First-principles data

Compound & Space group & System & Functional & Remark & Result \\
\hline
sinoite (Si$_{2}$ON$_{2}$) & - & Sr substitutional on Si & r2SCAN & this charge state isn't settled & shortest Sr–O bond length, q = +2 2.24 angstrom; Sr displacement from the ideal lattice site, charge state +2 2.21 angstrom; shortest Sr–O bond length, q = -1 2.21 angstrom; Sr displacement from the ideal lattice site, charge state -1 2.01 angstrom; shortest Sr–O bond length, q = -2 2.23 angstrom; Sr displacement from the ideal lattice site, charge state -2 0.94 angstrom \\
a-SiO$_{2}$ (4.1 Si-CH$_{3}$/nm²) & - & C atom (in a molecule with no bond to the surface; bonded to H, 2 C and Hf; one of 8 alike) of intact adsorbed Hf(MeCp)2Me(OMe), adsorption density 0.69 nm⁻² & r²SCAN ΔSCF on r²SCAN+rVV10 geometries & its lab check passed, but had no case like this; one small patch, and a learned potential made the glass & E$_{B}$(C 1s) (adsorbate-free surface E$_{vac}$ = 0, calibrated to one experimental line) 288.84 eV \\
the reaction Mo(CH3C(CH2)(CH3)N)((CH3)3CN)* → Mo((CH3)3CN)* + CH3C(CH2)(CH3)N* on Mo(111) & - & - & optB88-vdW//rev-vdW-DF2 & this method puts whole depositions too far uphill & ΔE$_{rxn}$ (species adsorbed separately) 0.71 eV \\
β-Ga$_{2}$O$_{3}$ & C2/m, no. 12 & Cu substitutional on Ga, energetically preferred configuration in each charge state & HSE06 & not checked against measurements & relaxation volume in charge state 0 -1.0 Å3 \\
diamond-cubic Ge & Fd-3m & interstitial H, net spin 0 μB at charge +1 and 1 μB at charge 0 & HISS & one charge is never the lowest (negative U) & ΔQ in the one-dimensional configuration coordinate diagram (+1/0) 1.24 amu^½ Å; maximum ionic displacement between the +1 and 0 charge states 0.04 angstrom \\
(0001)-oriented α-Al$_{2}$O$_{3}$ with a hydroxylated surface (15.3 bridging OH sites/nm²) & - & band of the O-H stretch of hydrogen-bonded OH bonded to two Al and Hf (the higher in wavenumber of 2 such; one mode per cell) at the reacting site after the step O-HfCl3* + H2O → O-HfCl2(OH)* + HCl (earlier: HfCl4 binds at O-H and loses Cl as HCl), in-plane cell area of 1.4 nm² & PBEsol & not checked against measurements; the product may have lower forms & I$_{IR}$ per cell (E ⊥ surface) 4.3 km/mol \\
bare CoSi$_{2}$(111) slab whose topmost trilayer is Si–Co–Si & - & S atom (bonded to 2 O, and to Co of the surface) of intact adsorbed SO2, adsorption density 0.91 nm⁻² & r²SCAN on r²SCAN+rVV10 geometries & - & Bader atomic charge q(S) in the electronic ground state 1.21 e; q$_{Bader}$(S) with the core hole (hole charge included) 0.79 e; increase in the adsorbate's Bader electron population with the core hole (an overestimate of the charge transfer) 0.79 \\
single Cu adatom at a B step (with a triangular microfacet) of fcc Co(111) & - & - & r²SCAN+rVV10 & this method missed its lab check on metal adatoms & adsorption energy at the step foot, relative to the free atom (negative = bound) -3.964 eV \\
anatase (TiO$_{2}$) & - & C interstitial defect, most stable configuration on the diffusion path & HSE06 & not checked against measurements & trace of the relaxation volume tensor for q = +4, E$_{F}$ at the VBM 15.2 Å3; relaxation volume in charge state +4 with the Fermi level at the conduction band minimum 14.3 Å3 \\
the aqueous cleavage of the Ge-Ge bond of GeHF2-GeH3 (a cluster model of germanium) by F⁻ & - & 3 further explicit waters, etchant at 1 mol/L, associative path & PBE0-D3(BJ)/SMD//B3LYP-D4 & this method missed its lab check & ΔG$_{TS4}$ relative to the sum of the isolated reactants (H transfer, T = 25 °C) 114.5 kJ mol⁻¹; Gibbs free energy change from the separated reactants to the product complex at 25 °C 7.6 kJ mol⁻¹ \\
gaseous Ga(vinyl)2 & - & name: divinylgallium & ωB97M-V//ωB97X-D3(BJ) & - & hole-orbital RMS radius (vertical ionisation) 1.8 angstrom \\
gas-phase protolysis Pt(MeCp)(CH3)3 + HI → Pt(MeCp)(CH3)2I + CH4 & - & - & transition-state theory with Eckart tunneling on ωB97M-V//ωB97X-D3(BJ) & this method missed its lab check on rates & decadic logarithm of the fraction of reactive collisions in the infinite-pressure limit at 100 °C -17.2; decadic logarithm of the fraction of reactive collisions in the infinite-pressure limit at 200 °C -14.7; decadic logarithm of the fraction of reactive collisions in the infinite-pressure limit at 300 °C -12.9; decadic logarithm of the fraction of reactive collisions in the infinite-pressure limit at 400 °C -11.7 \\
TiI4* + SiH3* -> TiI3* + SiH3I* on Si-terminated C54-TiSi2 (111) & - & - & harmonic transition-state theory on RPBE//rev-vdW-DF2 & - & log10(k$_{f}$/s⁻¹) at 200 °C, per site at unit coverages 5.7; log10(k$_{f}$/s⁻¹) at 300 °C, per site at unit coverages 6.8; log10(k$_{f}$/s⁻¹) at 400 °C, per site at unit coverages 7.5 \\
SiH$_{2}$(ads) → SiH(ads) + H(ads) on Si-terminated tetragonal WSi$_{2}$(112) & - & - & harmonic transition-state theory on RPBE//rev-vdW-DF2 & the barrier may be too low, as DFT didn't follow the whole path & log10 of the forward rate constant in s⁻¹ at 200 °C 6.4; log10 of the forward rate constant in s⁻¹ at 300 °C 7.5; log10 of the forward rate constant in s⁻¹ at 400 °C 8.2; log10 of the reverse rate constant in s⁻¹ at 300 °C, per site at unit coverages 5.8 \\
Ru(0001), with a quarter layer of O in hcp hollows (2×2) & - & N atom (bonded to 2 C and Ti; one of 2 alike) of intact adsorbed Ti(NMe2)4, coverage 0.99 per nm² & PBEsol ΔSCF on r²SCAN+rVV10 geometries & not checked against measurements & ΔBE(N 1s) relative to N bound to 2 C and Ti in TDMAT vapor, with the surface's pre-adsorption work function φ added 0.54 eV \\
gaseous MoCp(allyl)(CO) & - & name: (allyl)(carbonyl)(cyclopentadienyl)molybdenum & ωB97M-V//ωB97X-D3(BJ) & not checked against measurements & anion VDE 1.56 eV \\
perovskite SrTiO3 with 1 In for Ti and 1 Ta for Ti in 8 formula units & - & lowest arrangement found, stress-free, space group P1, pseudocubic axes a ≤ b ≤ c & r²SCAN+rVV10 & not checked against measurements; functionals give different space groups & lattice parameter a 3.938 angstrom; lattice parameter b 3.939 angstrom; lattice parameter c 3.947 angstrom; V per formula unit 61.21 Å3; mean interoctahedral B–X–B bond angle 167.3 °; maximum angular distortion of the unit cell from 90° 0.2 ° \\
gaseous AsO2Cl & - & name: chlorodioxoarsenic & ωB97M-V//ωB97X-D3(BJ) & - & energy of the relaxed cation relative to the cation at the neutral geometry -0.54 eV; negative-ion energy change on relaxing from the neutral's geometry -1.62 eV \\
monoclinic (P21/c) Hf0.5Zr0.5O2 with Er on 6.25% of the cation sites and compensating vacancies on 1.56% of the O sites & - & stress-free, one quasi-random Hf15Zr15Er2O63 cell & HSE06 & - & direction-averaged clamped-strain static permittivity 17.8; minimum principal static dielectric constant (clamped, constant strain) 15.4; intermediate principal value of the clamped static dielectric tensor 18.2; highest principal component of the static clamped-strain permittivity 19.7 \\
polar orthorhombic (Pca21) Hf0.5Zr0.5O2 with Y on 12.5% of the cation sites, Ce on 6.25% of the cation sites and compensating vacancies on 3.12% of the O sites & - & stress-free, one quasi-random Hf13Zr13Y4Ce2O62 cell, single domain, axis 1 the long one and 3 along the polarization as counted from fluorite & HSE06 & not checked against measurements; the polar phase is strongly distorted; a more distorted form of the stress-free polar phase is lower & e$_{31}$ 0.16 C m⁻²; e$_{32}$ -0.38 C m⁻²; e$_{15}$ 0.12 C m⁻²; e$_{24}$ 0.78 C m⁻² \\
amorphous In-Ga-Zn-O (In:Ga:Zn = 5:1:3) & - & Ga atom (bonded to 4 O; 3.04 Å from the defect) at interstitial H (charge +1; as a hydroxyl; nearest metals Zn at 2.3 Å, In at 2.6 Å, In at 2.7 Å, In at 2.7 Å and Zn at 3.0 Å) & r2SCAN & such values missed their lab check; a learned potential made the glass & gallium-71 quadrupolar coupling C_Q -18.1 MHz; asymmetry parameter η of the electric field gradient tensor 0.17 \\
bare W(110) & - & reaction MoCl5 → MoCl4* + Cl* at a full inhibitor layer of benzotriazole (bound by benzotriazole → C6H5N3*; 2.0 per nm²), less one molecule per cell,, 1.48 nm² cell & optB88-vdW//r²SCAN+rVV10 & not checked against measurements & ΔE‡ relative to the separated reactants -5.92 eV; surface reaction barrier starting from the adsorbed state 0.21 eV; ΔE$_{TS}$, inhibited minus uninhibited surface, each at its best site 0.07 eV; reaction energy with the products still adsorbed, referenced to the separated reactants -6.02 eV \\
a-Si$_{3}$N$_{4}$ slab terminated by NH$_{2}$ (4.3 nm⁻²) and NH (4.3 nm⁻²) & - & reaction N-H* + Ru(tmm)(CO)3 → N-Ru(CO)3(tmm·H)* (Ru(tmm)(CO)3 = tricarbonyl(trimethylenemethane)ruthenium), A = 1.16 nm² per cell & rev-vdW-DF2//r²SCAN+rVV10 & r2SCAN+rVV10 missed its lab check on barriers; its edge-sharing tetrahedra may be unusually reactive; one patch of a glass that a learned potential made; the adsorbed and transition states count from slightly different forms of the surface; the reference surface relaxed to a lower form; the saddle may be that of another motion; the slab has a lower form & surface reaction barrier starting from the adsorbed state 0.97 eV \\
reaction Cu(Cp)* + H* → Cu* + CpH* on Al-terminated θ-CuAl2(001) & - & - & harmonic transition-state theory on RPBE//rev-vdW-DF2 & the saddle is only one stage's, and another may be higher; DFT didn't follow the whole path & log10(k$_{f}$/s⁻¹) at 200 °C, per site at unit coverages 1.4; log10(k$_{f}$/s⁻¹) at 300 °C, per site at unit coverages 3.3; log10(k$_{f}$/s⁻¹) at 400 °C, per site at unit coverages 4.6 \\